Computed values

When Hf6RuSi2 (P-62m) is calculated with r2SCAN, the atomic volume is 19.0 Å3/atom.
We ran r2SCAN on Sc4PdGa (Cm) and found that its atomic volume is 21.2 Å3/atom.
When Ge2OF2 (C2/m) is calculated with r²SCAN+rVV10, the atomic volume is 15.8 Å3/atom.
When TlBaNbSe4 (P21/m) is calculated with r²SCAN+rVV10, the atomic volume is 32.2 Å3/atom.